* formation of N(CH3)2* and NH2* from (CH3)2NNH2* on molybdenum (110) precovered with C6H6 at an areal density of 1.7 × 10¹⁴ cm⁻², 1.75 nm² cell: harmonic transition-state theory on r2SCAN+rVV10//rev-vdW-DF2 (remark: the same calculation in rev-vdW-DF2 missed its lab check on clean surfaces' barriers; any barrier to entering the layer is left out; may be too fast, as any rise to the separated fragments isn't counted) log10 of the reactive uptake coefficient at 300 °C, excluding site blocking by the layer 0.0
* reaction Ru(EtCp)2* → Ru(cyclo[C(CHCH3)CHCHCHCH])(EtCp)* + H* on Al-terminated RuAl(100) precovered with 14.9 Al per nm², 1.61 nm² cell: harmonic transition-state theory on RPBE//rev-vdW-DF2 (remark: the barrier may be too high, as the path starts above the reactants' lowest state; the layer is metastable; only an estimate, as no saddle converged; may be too fast, as any rise to the separated fragments isn't counted) log10 of the reaction probability per incident gas molecule at 300 °C -22.3
* reaction Mo(N(CH3)2)4* → Mo(CH3NCH2)(N(CH3)2)3* + H* on Si-terminated tetragonal MoSi2(112) precovered with 4.8 I per nm², 1.65 nm² cell: harmonic transition-state theory on RPBE//rev-vdW-DF2 (remark: the layer rearranges into a higher form than its reference, and a lower one may exist; any barrier to entering the layer is left out; may be too fast, as any rise to the separated fragments isn't counted) log10 of the reactive uptake coefficient at 300 °C, excluding site blocking by the layer -21.3
* the reaction MoO2Br2* → MoOBr2* + O* on Si-terminated Mo3Si(110) precovered with 14.8 H per nm², 1.35 nm² cell: harmonic transition-state theory on optB88-vdW//rev-vdW-DF2 (remark: the same calculation in rev-vdW-DF2 missed its lab check on clean surfaces' barriers; the barrier may be too high, as the path starts above the reactants' lowest state; the layer rearranges into a higher form than its reference, and a lower one may exist; may be too fast, as any rise to the separated fragments isn't counted) log10 of the reactive uptake coefficient at 300 °C, excluding site blocking by the layer 0.0
* elementary step *SiH2Cl2 → *SiHCl2 + *H on Si-terminated C54-TiSi2(111) in the presence of 3.7 preadsorbed N(CH3)2 per nm², 1.36 nm² cell: harmonic transition-state theory on optB88-vdW//rev-vdW-DF2 (remark: the same calculation in rev-vdW-DF2 missed its lab check on clean surfaces' barriers; the layer rearranges into a higher form than its reference, and a lower one may exist; any barrier to entering the layer is left out) log10 of the reactive uptake coefficient at 300 °C, excluding site blocking by the layer -4.0
* the reaction Al(CH3)3* → Al(CH3)2* + CH3* on Al-terminated γ-TiAl(110) precovered with 6.6 I per nm², 1.37 nm² cell: harmonic transition-state theory on optB88-vdW//rev-vdW-DF2 (remark: the same calculation in rev-vdW-DF2 missed its lab check on clean surfaces' barriers; the saddle has no imaginary mode on a rigid slab; the surface itself rearranges; the layer rearranges into a higher form than its reference, and a lower one may exist; may include a further rebuilding of the surface; getting through the layer probably has a higher barrier; may be too fast, as any rise to the separated fragments isn't counted) log10 of the reactive uptake coefficient at 300 °C, excluding site blocking by the layer -21.1
* SiCl3OH* → SiCl3* + OH* on silicon-terminated tetragonal WSi2(112) with 12.9 preadsorbed O/nm², 1.24 nm² cell: harmonic transition-state theory on r2SCAN+rVV10//rev-vdW-DF2 (remark: the same calculation in rev-vdW-DF2 missed its lab check on clean surfaces' barriers; the surface itself rearranges; may include a further rebuilding of the surface; only an estimate, as no saddle converged) log10 of the reactive uptake coefficient at 300 °C, excluding site blocking by the layer -11.6
* reaction Ni(iPr-amd)2* → Ni(CH3CH(CH3)NC(CH2)NCH(CH3)CH3)(iPr-amd)* + H* on Ni/Si-terminated NiSi(111) precovered with 0.6 iPr-amd per nm², 1.54 nm² cell, iPr-amd: N,N'-diisopropylacetamidinate: harmonic transition-state theory on r2SCAN+rVV10//rev-vdW-DF2 (remark: the same calculation in rev-vdW-DF2 missed its lab check on clean surfaces' barriers; may be too fast, as any rise to the separated fragments isn't counted) log10 of the reactive uptake coefficient at 300 °C, excluding site blocking by the layer 0.0
* H abstraction from adsorbed AlH3(N(CH3)3) to give adsorbed AlH2(N(CH3)3) and adsorbed H on Ir(111) with 6.8 Cl nm⁻² preadsorbed, 1.03 nm² cell: harmonic transition-state theory on r2SCAN+rVV10//rev-vdW-DF2 (remark: the same calculation in rev-vdW-DF2 missed its lab check on clean surfaces' barriers; the saddle has no imaginary mode on a rigid slab; may be too fast, as any rise to the separated fragments isn't counted) log10 of the reactive uptake coefficient at 300 °C, excluding site blocking by the layer 0.0
* reaction Ni(iPr-amd)2* → Ni(iPr-amd)* + iPr-amd* on Al/Ni-terminated NiAl(110) precovered with 3.0 C2H5 per nm², 1.64 nm² cell, iPr-amd: N,N'-diisopropylacetamidinate: harmonic transition-state theory on rev-vdW-DF2 (remark: this method missed its lab check on clean surfaces' barriers; the surface itself rearranges; any barrier to entering the layer is left out; DFT didn't follow the whole path; may be too fast, as any rise to the separated fragments isn't counted) log10 of the reactive uptake coefficient at 300 °C, excluding site blocking by the layer -2.1
* H2O* → OH* + H* on acac-precovered Rh(211) (1.7 acac/nm²), 1.78 nm² cell, acac: acetylacetonate: harmonic transition-state theory on RPBE//rev-vdW-DF2 (remark: any barrier to entering the layer is left out) log10 of the reactive uptake coefficient at 300 °C, excluding site blocking by the layer -8.2
* H loss from NH3* to give NH2* and H* on the Si-terminated (10-12) facet of NbSi2 already carrying 5.9 N adatoms per nm², 1.53 nm² cell: harmonic transition-state theory on r2SCAN+rVV10//rev-vdW-DF2 (remark: the same calculation in rev-vdW-DF2 missed its lab check on clean surfaces' barriers; the layer has a lower arrangement that the search missed; the surface itself rearranges; counts from the reactant's rearranged layer; the top may be too high, as its layer is in a higher form than the reactant's; any barrier to entering the layer is left out) log10 of the reactive uptake coefficient at 300 °C, excluding site blocking by the layer -1.2
* the reaction Co(acac)3* → Co(CH3C(O)CHC(CH2)O)(acac)2* + H* on Si-terminated CoSi2(111) precovered with 5.4 Cl per nm², 1.49 nm² cell, acac: acetylacetonate: harmonic transition-state theory on optB88-vdW//rev-vdW-DF2 (remark: the same calculation in rev-vdW-DF2 missed its lab check on clean surfaces' barriers; any barrier to entering the layer is left out; may be too fast, as any rise to the separated fragments isn't counted) log10 of the reactive uptake coefficient at 300 °C, excluding site blocking by the layer -4.2
* reaction Si3H8* → SiH3SiH2* + SiH3* on Ni-terminated δ-Ni2Si(100) (axes b < a < c) precovered with 5.7 CO per nm², 1.05 nm² cell: harmonic transition-state theory on rev-vdW-DF2 (remark: this method missed its lab check on clean surfaces' barriers; the barrier may be too high, as the path starts above the reactants' lowest state) log10 of the reactive uptake coefficient at 300 °C, excluding site blocking by the layer -2.4
* reaction ScCp2Cl* → ScCpCl* + (Cp)* on Al/Sc-terminated Al3Sc(111) precovered with 10.3 H per nm², 2.03 nm² cell: harmonic transition-state theory on rev-vdW-DF2 (remark: this method missed its lab check on clean surfaces' barriers; any barrier to entering the layer is left out; DFT didn't follow the whole path; may be too fast, as any rise to the separated fragments isn't counted) log10 of the reactive uptake coefficient at 300 °C, excluding site blocking by the layer -4.3
* elementary step HCOOH* → HCOO* + H* over Ru(10-15) in the presence of 1.8 adsorbed PhEt molecules per nm², 1.69 nm² cell, PhEt: ethylbenzene: harmonic transition-state theory on optB88-vdW//rev-vdW-DF2 (remark: the same calculation in rev-vdW-DF2 missed its lab check on clean surfaces' barriers; any barrier to entering the layer is left out) log10 of the reactive uptake coefficient at 300 °C, excluding site blocking by the layer 0.0
* transfer of one iodine atom from AlI3* to the surface, leaving AlI2*, on Cl-modified RhAl(110) (Al/Rh-terminated, 5.9 preadsorbed Cl/nm²), 1.01 nm² cell: harmonic transition-state theory on r2SCAN+rVV10//rev-vdW-DF2 (remark: the same calculation in rev-vdW-DF2 missed its lab check on clean surfaces' barriers; the saddle has no imaginary mode on a rigid slab; may be too fast, as any rise to the separated fragments isn't counted) log10 of the reactive uptake coefficient at 300 °C, excluding site blocking by the layer 0.0
* H loss from SiH3Cl* to give SiH2Cl* and H* on the Si-terminated (10-12) facet of TaSi2 already carrying 6.5 I adatoms per nm², 1.53 nm² cell: harmonic transition-state theory on optB88-vdW//rev-vdW-DF2 (remark: the same calculation in rev-vdW-DF2 missed its lab check on clean surfaces' barriers; the barrier may be far too high, as the path may not begin at the reactant's lowest pose; the surface itself rearranges; the layer rearranges into a higher form than its reference, and a lower one may exist; the search may have missed a lower arrangement of the layer; getting through the layer probably has a higher barrier) log10 of the reactive uptake coefficient at 300 °C, excluding site blocking by the layer -12.0
* reaction Si3H8* → SiH3SiHSiH3* + H* on Si-terminated IrSi(011) (axes b < a < c) precovered with 2.5 CH2CHCH2 per nm², 1.57 nm² cell: harmonic transition-state theory on RPBE//rev-vdW-DF2 (remark: the layer rearranges into a higher form than its reference, and a lower one may exist) log10 of the reactive uptake coefficient at 300 °C, excluding site blocking by the layer -22.6
* reaction PtCl2(CO)2* → PtCl2(CO)* + CO* on Si-terminated PtSi(011) (axes b < a < c) precovered with 5.7 I per nm², 1.58 nm² cell: harmonic transition-state theory on r2SCAN+rVV10//rev-vdW-DF2 (remark: the same calculation in rev-vdW-DF2 missed its lab check on clean surfaces' barriers; the surface itself rearranges; the layer rearranges into a higher form than its reference, and a lower one may exist; getting through the layer probably has a higher barrier; only an estimate, as no saddle converged; may be too fast, as any rise to the separated fragments isn't counted) log10 of the reactive uptake coefficient at 300 °C, excluding site blocking by the layer -11.3
* F loss from AlF3* to give AlF2* and F* on the Al-terminated (110) facet of Al3Ta already carrying 8.6 C adatoms per nm², 1.4 nm² cell: harmonic transition-state theory on optB88-vdW//rev-vdW-DF2 (remark: the same calculation in rev-vdW-DF2 missed its lab check on clean surfaces' barriers; the layer has a lower arrangement that the search missed; the surface itself rearranges; counts from the reactant's rearranged layer; the top may be too high, as its layer is in a higher form than the reactant's; may include a further rebuilding of the surface; any barrier to entering the layer is left out) log10 of the reactive uptake coefficient at 300 °C, excluding site blocking by the layer 0.0
* Ti(CH3)Cl3* → TiCl3* + CH3* on Al3Ti(110) with Al termination and a CH3 precoverage of 7.1 per nm², 1.4 nm² cell: harmonic transition-state theory on r2SCAN+rVV10//rev-vdW-DF2 (remark: the same calculation in rev-vdW-DF2 missed its lab check on clean surfaces' barriers; the layer has a lower arrangement that the search missed; the saddle has no imaginary mode on a rigid slab; the program warned about an electronic state; the search may have missed a lower arrangement of the layer; the layer is metastable; a lower path may have been missed; may be too fast, as any rise to the separated fragments isn't counted) log10 of the reactive uptake coefficient at 300 °C, excluding site blocking by the layer -12.1
* dissociation step Co(CO)4(ad) → Co(CO)3(ad) + CO(ad) on Co/Si-terminated CoSi(100) precovered with 13.7 × 10¹⁴ Si atoms/cm², 1.17 nm² cell: harmonic transition-state theory on r2SCAN+rVV10//rev-vdW-DF2 (remark: the same calculation in rev-vdW-DF2 missed its lab check on clean surfaces' barriers; the saddle has no imaginary mode on a rigid slab; the surface itself rearranges; the slab's lower magnetic state isn't used; may be too fast, as any rise to the separated fragments isn't counted) log10 of the reaction probability per incident gas molecule at 300 °C 0.0